Calculated properties

compound & functional & remark & reaction energy (each species adsorbed separately) [eV] \\
\hline
CH₃CH₂I* → CH₃CHI* + H* on Ru(0001) & optB88-vdW//rev-vdW-DF2 & not checked against measurements & 1.64 \\